Simulation summary

| Crystal | Space group | System | Theory | Remark | Result |
|---|---|---|---|---|---|
| hafnon (hafnium orthosilicate) | - | B_Si center, charge -1, atom: O with 1 B at 1.51 Å and 2 Hf at 2.11 to 2.19 Å, 1.5 Å from the defect | r2SCAN ΔSCF | such values missed their lab check | core-level O 1s binding-energy shift (relative to the perfect crystal) -1.08 eV; initial-state part of the O 1s shift (relative to the perfect crystal) -0.83 eV; final-state (screening) part of the O 1s shift (relative to the perfect crystal) -0.25 eV |
| copper (Cu) | Fm-3m | Ta_Cu-H_i pair, 108-site supercell, pair separation 1.98 Å, 4 common host neighbors, H coordinated by 5 Cu | r2SCAN | - | shortest H-Cu distance 1.75 Å |
| H loss from cyclo[C(CC)CHCHCHCHCH]* to the surface, giving cyclo[C(CC)CCHCHCHCH]* + H*, on Ru(10-15) | - | - | r2SCAN+rVV10//rev-vdW-DF2 | not checked against measurements | reaction energy (each species adsorbed separately) -0.02 eV |
| loss of a single I ligand (Al(acac)I2* → Al(acac)I* + I*) on RhAl(110) with mixed Al/Rh termination | - | acac: acetylacetonate | r2SCAN+rVV10//rev-vdW-DF2 | this method puts whole depositions too far uphill; an adsorbate has partly split; a pose with a barely broken bond is lower | reaction energy (each species adsorbed separately) 0.02 eV |
| ligand-exchange pathway from Si(CH3)4 + Zn(C2H5)2 to Si(CH2CH3)(CH3)3 + Zn(C2H5)(CH3) in the gas phase | - | - | CCSD(T)//ωB97X-D3(BJ) | not checked against measurements | reaction enthalpy at 298 K -7.6 kJ/mol |
| amorphous SiO2 with 4.1 OH/nm² | - | tricarbonyl(2,3-dimethylbutadiene)ruthenium adsorbed on a full inhibitor layer of (dimethylamino)trimethylsilane (bound by SiMe3(NMe2) + H* → SiC3H9* + C2H7N; 2.8 per nm²), less one molecule per cell,, 10 Pa gas pressure, 1.45 nm² cell | transition-state theory on ωB97M-V//r2SCAN+rVV10 | not checked against measurements; one patch of a glass that a learned potential made; the slab has a lower form; with estimated vibrations | log10 of the equilibrium fractional coverage by the intact molecule, ignoring reactions (250 °C) -8.4 |
| gas-phase reaction Ta(NtBu)(NEt2)3 + NH3 → Ta(NtBu)(NH2)(NEt2)2 + HNEt2 | - | - | transition-state theory on ωB97M-V//PBE0-D3(BJ) | not checked against measurements; the barrier from the reactants' complex may be much higher | log10 of the rate per molecule in s⁻¹ under 100 Pa of the co-reactant (200 °C) -2.8; log10 of the rate per molecule in s⁻¹ under 100 Pa of the co-reactant (300 °C) -2.0; log10 of the rate per molecule in s⁻¹ under 100 Pa of the co-reactant (400 °C) -1.4 |
| gas-phase reaction Lu(OiPr)3 → LuH(OiPr)2 + Me2CO | - | - | transition-state theory on PBE0-D3(BJ) | not checked against measurements; the saddle lies below the separated products | log10 of the high-pressure rate constant in s⁻¹ (200 °C) -5.0; log10 of the high-pressure rate constant in s⁻¹ (300 °C) -0.7; log10 of the high-pressure rate constant in s⁻¹ (400 °C) 2.2 |
| tetragonal (P4mm) PbTiO3(001) sandwiched between RuO2-terminated SrRuO3(001) electrodes under short-circuit conditions | - | 17 cation planes thick, ending in PbO, cubic perovskite SrRuO3 strained to fit the film, abrupt single-domain model, with Sr in place of all the outermost cations at its top interface, polarized toward the top interface, planes counted from the interface that the polarization points away from | r2SCAN+rVV10 | not checked against measurements | mean cation Bader charge in cation plane 1 1.45 e; mean cation Bader charge in cation plane 2 2.31 e; mean cation Bader charge in cation plane 3 1.44 e; mean cation Bader charge in cation plane 4 2.32 e; mean cation Bader charge in cation plane 5 1.44 e; mean cation Bader charge in cation plane 6 2.32 e |
| dissociation of adsorbed Si2H6 into adsorbed SiH3SiH2 and H on the Co/Si-terminated CoSi(100) surface | - | - | r2SCAN+rVV10//rev-vdW-DF2 | the same calculation in rev-vdW-DF2 missed its lab check; the barrier may be too low, as DFT didn't follow the whole path; it probably has a faster way to split; the slab's lower magnetic state isn't used | activation barrier from the adsorbed reactant 0.21 eV; energy of the transition state relative to the gas-phase reactant -2.46 eV |
| amorphous indium gallium zinc oxide with an atomic ratio of In:Ga:Zn = 1:2:1 | - | O atom (bonded to 1 In, 1 Ga and 1 Zn; 2.49 Å from the defect) at an O vacancy (charge +2; the missing O was bonded to 1 In and 2 Ga; nearest metals Ga at 2.1 Å, In at 2.4 Å, Ga at 2.5 Å, Ga at 3.2 Å and Ga at 3.4 Å) | r2SCAN | such values missed their lab check; a learned potential made the glass | quadrupole coupling C_Q of ¹⁷O 4.46 MHz; field-gradient asymmetry η 0.43 |
| diffusion of the Mo self-interstitial along the (114)[1-10] symmetric tilt grain boundary in C11b MoSi2 | - | - | RPBE | not checked against measurements; a path might leave an antisite behind | migration barrier (along [1-10]) 2.23 eV |
| surface-chlorinated monoclinic HfO2(-111) (Cl coverage: 9.2 atoms/nm²) | - | reaction Hf(acac)4* → Hf vacancy + Hf(acac)4(g) at a top Hf atom (originally bonded to 4 O and 3 Cl), 1.31 nm² slab cell | HSE06-D3(BJ)//r2SCAN+rVV10 | not checked against measurements; a state may be metastable; crowded by its periodic images; includes the strain of a crowded layer; may include a rearrangement of the surface | desorption energy of the etch product 2.20 eV |
| reaction SiHClBr2(g) → SiClBr2(g) + H(g) | - | - | ωB97M-V//ωB97X-D3(BJ) | not checked against measurements | bond dissociation energy at 0 K 3.81 eV |
| gas-phase dissociation SnMe2F → SnMeF + CH3 | - | - | PBE0-D3(BJ)//ωB97X-D3(BJ) | not checked against measurements | bond dissociation energy at 0 K 1.35 eV |
| CH2CCH adsorbed on Si/Ti-terminated C54-TiSi2(131) (axes a < b < c) | - | - | optB88-vdW//rev-vdW-DF2 | the same calculation in rev-vdW-DF2 missed its lab check | formation energy (against CH4(g) and H2(g)) 2.46 eV |
| otherwise H-terminated Si(111) | - | reaction I* + H* → HI(g) (recombinative desorption) at two neighbouring top atoms (Si-I and Si-H), in-plane supercell area 1.15 nm² | RPBE//r2SCAN+rVV10 | not checked against measurements | reaction energy (to the separated products) 2.79 eV |
| polar o-phase (Pca21) Hf0.5Zr0.5O2 (010) film with 4 layers of metal ions and vacuum on both sides | - | clean slab, c as the polar axis, Hf layers alternating with Zr layers | r2SCAN+rVV10 | not checked against measurements | surface energy (mean of both faces) 2.18 J/m2; energy relative to the bulk monoclinic (P21/c) phase 943.2 meV per cation; energy of the crystal that it was cut from relative to the bulk monoclinic (P21/c) phase 38.7 meV per cation; magnitude of the difference between its faces' vacuum levels 0.00 eV |
| amorphous InGaZnO4 | - | Ga atom (bonded to 4 O; 3.73 Å from the defect) at an O vacancy holding one H (charge -1; as H on metal; the missing O was bonded to 2 Ga and 1 Zn; nearest metals Ga at 1.9 Å, Zn at 2.5 Å, Ga at 2.9 Å, Ga at 3.1 Å and In at 3.6 Å) | HSE06 on r2SCAN geometries | such values missed their lab check; a learned potential made the glass; metals trap two of the electrons, and in HSE06 such forms are almost never as stable as charge +1; includes a lasting rearrangement of the glass | quadrupole coupling C_Q of ⁷¹Ga 12.1 MHz |
| iridium (Ir) | Fm-3m | vacancy-trapped sulfur, sulfur with 8 Ir in its first coordination shell | r2SCAN | - | vibrational energy ħω of S in the fixed host (lowest of three modes) 26 meV; vibrational energy ħω of S in the fixed host (middle of three modes) 26 meV; vibrational energy ħω of S in the fixed host (highest of three modes) 36 meV |
| GaAs (space group F-43m) doped with Ge to 1.4×10²¹ cm⁻³ (6.25% substitution of As) | - | without spin-orbit coupling, periodic arrangement of neutral dopant atoms, undoped bulk r2SCAN cell dimensions | LAK on r2SCAN geometries | the same calculation in HSE06 missed its lab check | calculated change in the band gap on doping (between the host-like band edges) -0.080 eV |
| AlN(0001) with 0.75 ML NH2 and 0.25 ML NH3 on the top-layer Al sites | - | etch step *Al + *NH2 + HI(g) → *Al-I + NH3(g) (HI turning NH2 into NH3), A_cell = 1.00 nm² | r2SCAN+rVV10 | other bonds change too; the polar slab has an unscreened field | zero-point correction to the reaction energy (from the separated reactants to the separated products) 0.06 eV |
| amorphous Si3N4, surface groups: 4.3 NH2/nm² + 4.3 NH/nm² | - | phenol adsorbed, in-plane cell area 1.16 nm² | r2SCAN+rVV10 | one patch of a glass that a learned potential made; the slab has a lower form | change in the cell's dipole moment on adsorption (positive if its positive end points outward) -0.24 e Å; zero-point correction to the adsorption energy 0.06 eV; harmonic entropy of adsorption (250 °C, 1 bar) -184 J/(mol K) |
| the reaction WBr2* → WBr* + Br* on W(110) | - | - | optB88-vdW//rev-vdW-DF2 | this method puts whole depositions too far uphill | reaction energy (each species adsorbed separately) 0.03 eV |